intermediate structure of antiparallel bilayer PtSe2 halfway between its AbC-AcB and AbC-BaC states, stacking listed bottom to top, anions in uppercase, symmetric dual-gate doping, electronic temperature 300 K, fixed atomic positions by LDA (remark: not checked against measurements) → electronic free energy relative to AbC AcB stacking with 3×10¹³ electrons per cm² 34.99 meV per unit cell